DFT results

Compound  Symmetry  Case  Method  Remark  Result  lab value
amorphous Al2O3 film on amorphous In3GaZn2O8  -  Zn atom (bonded to 4 O at 1.90 to 2.02 Å; 3.4 Å from the defect's centre; 1.9 Å into the amorphous In3GaZn2O8 from the interface) at an O vacancy with added 2 H (charge +4; 2.3 Å into the amorphous In3GaZn2O8 from the interface) in a stack  HSE06 ΔSCF  atoms' shifts narrowly missed their lab check; one small model of the interface; includes a wider rearrangement of the stack; an unsure alignment; the passivant doesn't stay bonded at the defect; the defect has rebonded away from its first site  Zn 2p chemical shift relative to the same atom in the absence of the defect 0.15 eV  -
a-In-Sn-O (In:Sn = 5:1) containing an H_i defect  -  155-atom sample no. 4, Fermi level at the conduction band minimum, against ½H2  HSE06 (relaxed in HSE06)  a learned potential made the glass; not checked against measurements; includes a lasting rearrangement of the glass  energy of formation at the most favourable site as a hydroxyl group with two neighbouring trapped electrons (charge -1) -0.16 eV  -
hexagonal Ti2AlC  P63/mmc  vacancy-assisted rhodium migration, on Al's site, paired with a vacancy of Al  PBEsol on r2SCAN geometries  the same calculation in r2SCAN missed its lab check  activation energy for diffusion with a frozen-in vacancy concentration 0.65 eV  -
clean (-111)-oriented monoclinic HfO2 surface  -  S atom (in CH3S; bonded to C, and to 2 Hf of the surface; accepting an H bond from O) of reacted MeSH (split into CH3S (on Hf) and H (on O)), coverage 0.76 per nm²  HSE06 ΔSCF on r2SCAN+rVV10 geometries  not checked against measurements; other products may be lower  core-level S 2p3/2 binding-energy shift (relative to S bonded to H and C in gaseous MeSH) -2.67 eV  -
surface Cl-transfer reaction Al(CH3CH(CH2)CH3)2* + ZrCl4* → Al(CH3CH(CH2)CH3)2Cl* + ZrCl3* on ZrAl3(110) (D023 structure, Al-terminated)  -  -  harmonic transition-state theory on r2SCAN+rVV10//rev-vdW-DF2  the same calculation in rev-vdW-DF2 missed its lab check on barriers; further bonds break past the saddle  base-10 logarithm of the per-site forward rate constant in s⁻¹ at 200 °C and unit coverages 0.7; base-10 logarithm of the per-site forward rate constant in s⁻¹ at 300 °C and unit coverages 2.8; base-10 logarithm of the per-site forward rate constant in s⁻¹ at 400 °C and unit coverages 4.3; log₁₀(k_−1/s⁻¹), reverse step, per site with θ = 1 for each reacting adsorbate, T = 300 °C 8.2  -
amorphous Si2N2O with one added Rh atom  -  charge +2, Fermi level at mid-gap, mean over cells' lowest sites  r2SCAN+rVV10 on r2SCAN geometries  not checked against measurements; a learned potential made the glass; the guest binds to a flaw of the glass in some cells  dissolution energy relative to bulk Rh 4.76 eV; insertion energy relative to an isolated Rh atom -1.03 eV  -
glassy Hf2Si2O5N2  -  reaction Hf-O + NH3 → Hf-NH2 + H-O of one molecule with one Hf-O bond, mean over 3 typical bonds  r2SCAN+rVV10  barely checked against measurements; a learned potential made the glass; probably about 0.2 eV too low, to judge by coupled cluster on molecules; the search is unsure in glasses with a metal; at some sites the attacked bond doesn't fully break  reaction barrier measured from the free molecule and the empty glass 1.73 eV  -
tetragonal GeO2  -  Ag_{Ge} center, charge 0, spin 1/2, about D2h symmetry, nucleus: Ag with 6 O at 1.96 to 2.05 Å, part of the defect and with the most spin  PBEsol on HSE06 geometries  transition-metal guests' couplings missed their lab check; the orbital term is left out, and may be large  anisotropic ¹⁰⁷Ag hyperfine constant b (A∥ = a + 2b) -26.6 MHz  -
Ni  Fm-3m  (557) surface, unreconstructed, vicinal to (111)  LDA on rescaled PBEsol geometries  not checked against measurements  surface formation energy 2.7 J m-2  Ni (Fm-3m): mean surface energy = 1.9 J/m² (solid-vapour, near melting point)
wurtzite GaN  P63mc  W on Ga's site, charge +2, spin 1/2, about Cs symmetry, nucleus: Ga with 4 N at 1.91 to 2.06 Å, 3.2 Å from the atom with the most spin, mean of 2 alike  r2SCAN on HSE06 geometries  -  CQ(⁶⁹Ga) 36.1 MHz; Voronoi spin population of the atom 0.004 electrons  -
alpha-Al2O3  R-3c  Ir_{Al} center, charge +3, spin 3/2, about C3 symmetry, nucleus: Al with 6 O at 1.78 to 2.15 Å, 2.79 Å from the atom with the most spin  r2SCAN on HSE06 geometries  the isotropic part lacks core polarization  isotropic component of the aluminum-27 hyperfine interaction -0.71 MHz; ²⁷Al dipolar hyperfine coupling b (A∥ = a_iso + 2b) 0.70 MHz  -
amorphous oxide with a metal composition of In:Ga:Zn = 1:3:6  -  O atom (of those within 4 Å) whose 1s level changes most at an O vacancy (charge +2)  r2SCAN with a full core hole  such values missed their lab check; a learned potential made the glass; some sites aren't minima in HSE06; most sites include a lasting rearrangement of the glass  avg. O K-edge XAS ΔE_onset (37 sites, ref. same atom without defect) -0.13 eV; displacement of the oxygen K-edge absorption threshold energy from the same atom's defect-free value, minimum over 37 sites -1.17 eV; shift in the O K-edge onset energy relative to the same atom in the defect-free structure, highest value among 37 sites 0.44 eV; 1σ spread in the O K-edge onset shift across 37 sites 0.42 eV; average defect-induced shift in the oxygen K-edge absorption onset over the 4 sites with 2 Ga and 1 Zn bonded neighbours, each referenced to the same atom without the defect -0.17 eV; average defect-induced shift in the oxygen K-edge absorption onset over the 3 sites with 2 Ga and 2 Zn bonded neighbours, each referenced to the same atom without the defect 0.24 eV  -
diamond cubic Si  Fd-3m  Au on Si's site next to interstitial C, net spin 0 μB at charge -1 and 1 μB at charge -2  HSE06 hybrid DFT  the same atoms are lower as another defect; the spin is unsure; may be a broken-symmetry spin state; such values missed their lab check  free-to-bound emission linewidth at 0 K (hole capture in charge state -2) 0.11 eV  -
reaction SiCl4* → SiCl3* + Cl* on Ni-terminated δ-Ni2Si(100) (axes b < a < c) precovered with 2.9 PF3 per nm²  -  1.05 nm² cell  r2SCAN+rVV10//rev-vdW-DF2  not checked against measurements  reaction energy at infinite separation of the adsorbed species -1.42 eV  -
InF3(01-12)  -  reaction In* + 3 F* + THF(g) → In vacancy + InF3(THF)(g) at a top In atom (originally bonded to 6 F), 1.17 nm² cell  r2SCAN+rVV10  not checked against measurements  overall ΔE per removed atom 3.67 eV  -
Al2SbAs  P-4m2  Ga on Al's site, an ordered alloy  HSE06 hybrid DFT  -  sole stable charge state 0.00 e  -
*CHCHCCHCHCC → *CHCHCCHCH + *C2 on the Al-terminated (100) facet of NiAl  -  -  harmonic transition-state theory on RPBE//rev-vdW-DF2  -  log10(kf/s⁻¹) at 200 °C 2.2; log10(kf/s⁻¹) at 300 °C 4.2; log10(kf/s⁻¹) at 400 °C 5.6; log₁₀(k_−1/s⁻¹), reverse step, per site with θ = 1 for each reacting adsorbate, T = 300 °C 1.5  -
the reaction SiH4* → SiH3* + H* on Si-terminated tetragonal MoSi2(112) precovered with 6.5 Br per nm²  -  1.24 nm² cell  rev-vdW-DF2  this method missed its lab check on clean surfaces' barriers; the layer has a lower arrangement that the search missed; the surface itself rearranges; the layer rearranges into a higher form than its reference, and a lower one may exist  apparent activation barrier, referenced to the gas-phase reactant 0.34 eV; ETS(covered) − ETS(clean), both relative to the gas phase 0.11 eV  -
cubic BN  F-43m  vacancy-assisted diffusion of substitutional oxygen on nitrogen sites, path: the lowest for long-range travel, charge +2  r2SCAN meta-GGA  the pair may not be bound; a rival form or path lies close; not checked against measurements  minimum eigenvalue of ΔPij = Pij(saddle) − ⟨Pij(ground state)⟩, averaged over orientations, P being the elastic dipole tensor (positive for expansion) -11.6 eV; middle eigenvalue of ΔP = P_saddle − ⟨P_ground state⟩, with ⟨ ⟩ the average over orientations (positive for lattice expansion) 18.9 eV; largest eigenvalue of ΔPij = Pij(saddle) − ⟨Pij(ground state)⟩ averaged over orientations (positive for lattice expansion) 32.8 eV  -
hexagonal Co  P63/mmc  triangular Co island of 10 atoms on the (0001) surface, unreconstructed, one layer high on the crystal's own sites, 6×6 cell, bounded by A steps (square microfacets)  DFT (PBEsol)  -  energy gain upon relaxation 0.40 eV; avg. in-island bond length ⟨d⟩ 2.413 Å; average elevation Δz above the pristine terrace 1.86 Å; mean local magnetic moment per atom of the island 1.82 μB  -
zinc-blende CdTe  F-43m  interstitial Pd  r2SCAN+rVV10  the spin is unsure; a lower state may be missing  number of unpaired electrons per defect of charge +1 1; number of unpaired electrons per defect of charge 0 0.0; m_loc(Pd), q = +1, PAW-sphere projection 0.26 μB  -
β-SiC  -  Ru_{Si} center, 3C polytype, charge +1, spin 1/2, about D2d symmetry, nucleus: Ru with 4 C at 1.96 Å, part of the defect and with the most spin  HSE06 hybrid DFT  -  Voronoi spin population of the atom 0.727 electrons; net s-electron spin within the atom's projector augmented-wave sphere 0.005 electrons; spin-up minus spin-down p occupation in the atom's PAW sphere -0.005 electrons; integrated d spin density inside the atomic PAW sphere 0.697 electrons; f-orbital spin population in the atom's PAW sphere -0.001 electrons  -
isolated AlN(100) slab of 8 cation planes built from the B1 (Fm-3m) phase  -  2×2 cell, with 2 H2O taken up on each face per 32 Å² cell  r2SCAN+rVV10  not checked against measurements; it may have no barrier to the lower form; only metastable  mean metal–ligand bond distance ⟨d⟩ in metal layer 1 numbered from the surface and averaged over the two faces 1.864 Å; mean metal–ligand bond distance ⟨d⟩ in metal layer 2 numbered from the surface and averaged over the two faces 2.023 Å; mean metal–ligand bond distance ⟨d⟩ in metal layer 3 numbered from the surface and averaged over the two faces 2.015 Å; mean metal–ligand bond distance ⟨d⟩ in metal layer 4 numbered from the surface and averaged over the two faces 2.015 Å  -
the reaction SiH3I* → SiH2I* + H* on Si-terminated ZrSi2(021) (axes c < a < b)  -  -  harmonic transition-state theory on optB88-vdW//rev-vdW-DF2  the same calculation in rev-vdW-DF2 missed its lab check on barriers; a pose with a barely broken bond is lower  log₁₀(k_−1/s⁻¹), reverse step, per site with θ = 1 for each reacting adsorbate, T = 300 °C 0.8  -
monoclinic ZrO2  P21/c  Nb_{Zr} center, net spin 1 μB at charge 0 and 2 μB at charge -1  r2SCAN meta-GGA  this method missed its lab check  ε(0/-) − Ev 3.71 eV; Ec − ε(0/-) 0.44 eV  -
rutile TiO2  P42/mnm  V_{O} center, charge 0, spin 1, about C1 symmetry, nucleus: O with 3 Ti at 1.87 to 2.00 Å, 9.32 Å from the atom with the most spin  DD-PBE0 on HSE06 geometries  -  isotropic ¹⁷O HFCC 3.21 MHz; electron–nuclear dipolar coupling constant T for ¹⁷O (A∥ = A_iso + 2T) -1.56 MHz; Voronoi spin population of the atom 0.013 electrons  -
perovskite SrHfO3 supercell of 8 formula units with 1 Hf replaced by Zn and 1 O removed  -  lowest arrangement found, stress-free, space group P1, pseudocubic axes a ≤ b ≤ c  PBEsol on r2SCAN+rVV10 geometries  not checked against measurements  ⟨Z*aa⟩ of Sr 2.54 e; average Sr Born charge Z* parallel to b 2.47 e; average Born effective charge of Sr along the c axis 2.51 e; ⟨Z*aa⟩ of Hf 5.30 e; average Hf Born charge Z* parallel to b 5.53 e; average Born effective charge of Hf along the c axis 5.52 e  -
free-standing (011) slab of polar orthorhombic (Pca21) Hf0.5Zr0.5O2 with 8 cation layers  -  polar axis c, Hf and Zr in alternate planes, with 3 HF taken up on each face per 37 Å² cell  one-shot HSE06 on r2SCAN+rVV10 orbitals and geometries  not checked against measurements; includes the effect of the field from its faces' net charge; the bare film is only metastable  reaction energy per HF taken up by the bare film (negative if exothermic) -1.832 eV  -
polar orthorhombic (Pca21) HfO2 with La on 6.25% of the cation sites and Nb on 6.25% of the cation sites  -  (001) film at +2% biaxial strain, one quasi-random Hf28La2Nb2O64 cell, uniform polarization reversal with the polar and spacer layers swapping roles  r2SCAN+rVV10  -  cell volume per cation at the saddle point 35.17 Å3; theoretical bandgap energy (at the transition state) 3.6 eV  -
Q³ α-cristobalite SiO2(101) surface (4.9 SiOH nm⁻²)  -  band of the rock of CH3 bonded to Si (mixed with the antisymmetric Si-C stretch of CH3 bonded to Si; the 2nd highest in wavenumber of 3 such; 2 modes per cell) at the reacting site before the step O-SiMe3* + AlCl3 → O-AlCl2* + SiMe3Cl (earlier: SiMe3(NMe2) binds at O-H and loses NMe2 as HNMe2), 1.6 nm² cell  rev-vdW-DF2  such values missed their lab check in r2SCAN+rVV10  harmonic freq. (intensity-weighted avg.) 748 cm-1  -
wet-etch step in which aqueous H2O2 breaks the Hf-O bond of the HfO2 cluster model Hf(OH)2F-OHf(OH)3 while keeping its own O-O bond  -  3 further explicit waters, etchant at 1 mol/L, a path on which the metal first binds the new group  ωB97M-V/SMD//B3LYP-D4  this method missed its lab check; the change with temperature is unreliable; the metal has fewer neighbors than in many solids, so may react far more easily than its film; the metal may hold too few waters; ωB97M-V's barriers on metals are below measured ones; forms with a further bridge, which can be much lower, were left out  ΔG‡(80 °C, largest rise from reactants or any earlier minimum) 65.2 kJ mol⁻¹; log10 of the per-bond transition state theory rate in s⁻¹ at 80 °C in 1 M etchant 3.2  -
the product complex of the gas-phase protolysis Ni(Me-amd)2 + HCOOH → Ni(Me-amd)(HCOO) + HMe-amd  -  singlet; HMe-amd: N,N'-dimethylacetamidine, Me-amd: N,N'-dimethylacetamidinate  PW6B95-D3(BJ)//ωB97X-D3(BJ)  not checked against measurements  298 K enthalpy referenced to the isolated reactants -111.8 kJ mol⁻¹  -